Calculated properties

An H atom (neighbours In at 2.30 Å (which has 5 O); nearest O at 2.24 and 2.29 Å) with the most spin in its sphere at interstitial H (charge 0; as H on metal; nearest metals In at 2.3 Å, In at 2.5 Å, In at 2.6 Å, Ga at 2.7 Å and In at 2.8 Å) in low-density a-InGaZnO4 model with ρ = 4.75 g·cm⁻³ was studied in r2SCAN (remark: a learned potential made the glass; the structure isn't a minimum in HSE06; this form is never the stable one in HSE06), where its isotropic ¹H hyperfine coupling equals 1160 MHz, its principal ¹H hyperfine value (smallest in size) equals 1156 MHz, its principal ¹H hyperfine value (middle in size) equals 1161 MHz and its principal ¹H hyperfine value (largest in size) equals 1163 MHz.